{"formula": "AsInMg2N4", "sg": "Pmn2_1, #31", "xc": "r²SCAN", "shear modulus (VRH average) [GPa]": 74.92, "modulus of elasticity (Hill average) [GPa]": 191.9, "Poisson's ratio from the Hill-averaged bulk and shear moduli": 0.281, "longitudinal wave speed c_L in a polycrystal [km s⁻¹]": 7.167, "isotropic aggregate V_S [km s⁻¹]": 3.958, "Θ_D (elastic) [K]": 561.6}